DFT results

C32H32N2 [P-1]; r²SCAN+rVV10; me* (DOS) 5.4 m_e; 300 K effective density of conduction-band states NC 3.1e+20 per cm³; ΔE to next CB 0.01 eV; effective mass (holes) 7.2 m_e; hole density-of-states effective mass 6.2 m_e; effective density of states for holes at room temperature 3.9e+20 per cm³
TaSe [R-3m]; HSE; calculated band gap 0.00 eV